Calculated properties

When N2H4* → NH2NH* + H* on ethylbenzene-precovered Ru(0001) (1.3 molecules/nm²) (1.59 nm² cell, PhEt: ethylbenzene) is calculated with optB88-vdW//rev-vdW-DF2 (remark: not checked against measurements), the energy change of the surface reaction, each species adsorbed on its own is -0.73 eV.

When HCl(ads) → Cl(ads) + H(ads) on Ir(111) with 6.8 Cl atoms per nm² preadsorbed (supercell area of 1.03 nm²) is calculated with r2SCAN+rVV10//rev-vdW-DF2 (remark: not checked against measurements; an adsorbed state may be short-lived), the energy change of the surface reaction, each species adsorbed on its own is -0.94 eV.

When the reaction [CH3S]* + MoCl5 → Cl* + [CH3S]MoCl4 at a full inhibitor layer of methanethiol (bound by MeSH → CH3S* + ½ H2; 6.2 per nm²) on clean TiN (100) facet (surface cell area 1.78 nm²) is calculated with rev-vdW-DF2//r2SCAN+rVV10 (remark: not checked against measurements; its electronic state is in doubt; other bonds change too), the reaction energy before product desorption, relative to the separated reactants is -1.14 eV.

We ran r2SCAN+rVV10 on the reaction SiH3Cl → SiH3* + Cl* on dried amorphous SiO2, with strained, exposed Si and 1.4 free OH per nm² (1.45 nm² cell) (remark: not checked against measurements; one patch of a glass that a learned potential made; the slab has a lower form) and found that its reaction energy before product desorption, relative to the separated reactants is -3.02 eV.